Calculated properties

Task: estimate the r²SCAN+rVV10 result for the reaction [C6H5N]H* + LaCp3 → [C6H5N]La(C5H5)2* + CpH (LaCp3 = tris(cyclopentadienyl)lanthanum) at a full inhibitor layer of aniline (bound by aniline + OH* → C6H6N* + H2O; 4.2 per nm²), less one molecule per cell, on a-HfO₂ slab with 6.7 surface OH per nm² (cell footprint 1.19 nm²) (remark: not checked against measurements; one patch of a glass that a learned potential made).
Answer: transition-state energy relative to the separated reactants 0.83 eV, transition-state energy relative to the adsorbed state 1.99 eV, reaction energy to the adsorbed products, relative to the separated reactants 0.71 eV and reaction energy from the separated reactants to the separated products 0.36 eV